Simulation summary

We ran DFT (r2SCAN) on an extra Zn atom in amorphous Si2N2O (charge +2, mean over cells' lowest sites) (remark: this method missed its lab check; a learned potential made the glass; the guest binds to a flaw of the glass in some cells) and found that its distance from Zn to its nearest neighbor is 1.91 Å.
We ran PBEsol ΔSCF on r2SCAN+rVV10 geometries on a surface F atom (bonded to Hf; accepting an H bond from Br; 1.5 Å below the adsorbate-free surface's top heavy atom) beside intact adsorbed HBr on amorphous HfO2 with 6.7 F atoms/nm² (coverage 0.84 per nm²) (remark: its lab check passed, but had no case like this; one small patch, and a learned potential made the glass; the surface is metastable, as it has a lower form; at best metastable, as a reacted form is lower; a bond of the surface opens) and found that its F 1s binding energy (referenced to the vacuum level of the adsorbate-free surface, calibrated to one measured line) is 691.42 eV.
We ran HISS on interstitial O in amorphous In-Ga-Zn oxide (In:Ga:Zn = 3:2:1) (at a site where it rests at charge 0 as a peroxide ion, with O bonded to Ga at 1.88 Å, In at 2.26 Å, and O bonded to In at 2.10 Å, In at 2.24 Å, Fermi level at the conduction band minimum, against ½O2) (remark: a learned potential made the glass; not checked against measurements, and a related check on crystals missed; a single hole may be bound too weakly; one site in one model) and found that its energy of formation for charge state -1 is 0.29 eV.
We ran r2SCAN+rVV10 on the band of the bend of OH bonded to Hf and In (the lower in wavenumber of 2 such; one mode per cell) at the reacting site after the step O-HfCl3* + H2O → O-HfCl2(OH)* + HCl (earlier: HfCl4 binds at O-H and loses Cl as HCl) on amorphous InGaZnO4 with 6.9 OH per nm² (1.2 nm² cell) (remark: not checked against measurements; one small patch, and a learned potential made the glass; other bonds also changed, which the equation doesn't show; the product may have lower forms; less sure, as it couples to atoms that were held) and found that its IR intensity per cell from the dynamic dipole normal to the surface is 1.8 km/mol.
When Si on B's site next to a vacancy of N in h-BN (P63/mmc) (at the measured lattice, charge +1, spin 1/2, about C2 symmetry, nucleus: N with 3 B at 1.42 to 1.47 Å, 1.42 Å from the atom with the most spin, mean of 2 alike) is calculated with hybrid DFT (HSE06), the ¹⁴N HFC principal value Aii (lowest in magnitude) is 0.84 MHz, the ¹⁴N principal hyperfine coupling constant (middle by magnitude) is 1.70 MHz, the principal ¹⁴N hyperfine coupling constant of largest magnitude is 3.96 MHz and the core contribution to A_iso(¹⁴N) is -0.19 MHz.
When the band of the O-H stretch of hydrogen-bonded OH bonded to Hf and Si (one mode per cell) at the reacting site before the step O-HfBr3* + H2O → O-HfBr2(OH)* + HBr (earlier: HfBr4 binds at O-H and loses Br as HBr) on (101) surface of α-cristobalite SiO2 with 4.9 Q³ silanols/nm² (1.6 nm² cell) is calculated with DFT-PBEsol (remark: such values missed their lab check in r2SCAN+rVV10), the harm. freq. is 3237 1/cm.
We ran RPBE on a C adatom on Ru(10-10) (remark: the same calculation in r2SCAN+rVV10 missed its lab check on barriers; the slab's magnetism may be an artefact) and found that its minimum activation energy for surface diffusion by hopping is 0.684 eV.
When an O atom (bonded to 2 Ga and 2 Zn; 2.51 Å from the defect) at an O vacancy holding two H (charge 0; as two H on metals; the missing O was bonded to 2 Ga and 2 Zn; nearest metals Ga at 2.2 Å, Ga at 2.4 Å, Zn at 2.5 Å, Zn at 2.6 Å and Ga at 3.6 Å) in amorphous Ga-Zn oxide (Ga:Zn = 2:1) is calculated with DFT (r2SCAN) (remark: such values missed their lab check; a learned potential made the glass), the oxygen-17 quadrupolar coupling C_Q is -3.24 MHz and the ηQ is 0.30.
We ran hybrid DFT (HSE06) on a nitrogen dangling bond with two Si neighbours and one Ga neighbour plus an added F atom, near the interface of Si3N4 grown on the polar faces of Al0.25Ga0.75N (1.1 Å into the amorphous Si3N4 from interface 1, the metal face, (0001), of Al0.25Ga0.75N against Si3N4) (remark: one site in one model; the passivant doesn't stay bonded at the defect; the defect moves or rebonds away from this site; this method missed its lab check) and found that its isotropic HFCC (14N) of the atom with the largest spin population, charge state -1 is 32.1 MHz.
We ran DD-r2SCAN + one-dimensional multiphonon theory with HSE06 coupling on a Ca dopant on an Al site adjacent to a N-site vacancy (Ca_Al–V_N) in wurtzite AlN (net spin 1 μB at charge -1 and 0 μB at charge -2) (remark: a lower electronic state was found; depends on where the coupling is taken; such values missed their lab check badly, and real capture can be far faster) and found that its electron capture cross-section σn at 300 K via direct multiphonon emission, defect charge q = -1 before capture is 8.7e-19 cm².
We ran RPBE//rev-vdW-DF2 on AlH2(2,4-pentanedionato) on the Al-terminated (10-11) facet of Ni2Al3 (acac: acetylacetonate) (remark: the same calculation in rev-vdW-DF2 missed its lab check on binding energies; a bond is so stretched that an adsorbate may be little more than its pieces) and found that its harmonic ΔG_ads at 200 °C, 10 Pa is 0.02 eV, its harmonic ΔG_ads at 300 °C, 10 Pa is 0.35 eV and its harmonic ΔG_ads at 400 °C, 10 Pa is 0.67 eV.
We ran r2SCAN+rVV10 on the reaction N-H* + N-Ga(NH2)2* → (N)2Ga(NH2)* + NH3 (condensation; following N-H* + GaMe3 → N-GaMe2* + CH4 and then N-GaMe2* + NH3 → N-GaMe(NH2)* + CH4 and then N-GaMe(NH2)* + NH3 → N-Ga(NH2)2* + CH4; the grafted Ga is bonded to one N and one NH2 of the surface) on NH2/NH-terminated β-Si3N4(0001) (6.0 and 6.0 nm⁻², respectively) (1.50 nm² cell) and found that its pre-reaction HOMO level of the slab relative to E_vac is -4.48 eV, its lowest unoccupied energy level of the starting slab with respect to vacuum is -0.73 eV, its post-reaction HOMO level of the slab relative to E_vac (any gaseous by-product removed) is -4.55 eV and its energy of the slab's lowest unoccupied state relative to the vacuum level after reaction and removal of any gas-phase product is -0.83 eV.
We ran HSE06 on r2SCAN geometries on an O atom (bonded to 2 Ga; to 2 In and 1 Ga without the defect; 1.82 Å from the defect) at an O vacancy (charge +2; the missing O was bonded to 2 Ga and 1 Zn; nearest metals Ga at 1.7 Å, Ga at 2.3 Å, Zn at 2.5 Å, Ga at 3.4 Å and Zn at 3.7 Å) in amorphous In-Ga-Zn oxide (In:Ga:Zn = 2:3:1) (remark: such values missed their lab check; a learned potential made the glass; includes a lasting rearrangement of the glass; the sign means little, as η is near 1) and found that its oxygen-17 quadrupolar coupling C_Q is 6.26 MHz.
When the reaction 116/5 Ti5Si3(s) + Ti(CH3CH(CH3)O)4(g) → 87/5 Ti5Si4(s) + 14 TiH2(s) + 12 TiC(s) + 4 TiO(s) is calculated with rev-vdW-DF2 (remark: this method missed its lab check, putting depositions too far uphill), the electronic energy change of the reaction, ΔE is -30.49 eV, the reaction free energy at 200 °C with each gas at 1 bar is -29.00 eV, the reaction free energy at 300 °C with each gas at 1 bar is -28.20 eV and the reaction free energy at 400 °C with each gas at 1 bar is -27.38 eV.
When the reaction ZnEt2 → ZnEt* + Et* (dissociative adsorption) on bare monoclinic ZrO2(-111) (1.33 nm² cell) is calculated with r2SCAN+rVV10, the d_Zn–O (newly formed bond, final state) is 1.85 Å and the d_C–Zr (newly formed bond, final state) is 2.30 Å.
We ran optB86b-vdW on r2SCAN geometries on a Li dopant on an Al site (Li_Al) in cubic AlSc (#221) (remark: not checked against measurements) and found that its heat of solution of lithium (references: bulk Li and bulk Al) is 0.54 eV.